First-principles data

## InGaZnO4 quenched into the amorphous state at 3 K ps⁻¹, O atom (bonded to 1 In, 1 Ga and 1 Zn at 1.81 to 2.20 Å), defect-free, melt-quenched sample 1
HSE06 on r2SCAN geometries results
remark: such values missed their lab check; a learned potential made the glass; the sign means little, as η is near 1
quadrupole coupling C_Q of ¹⁷O: 4.78 MHz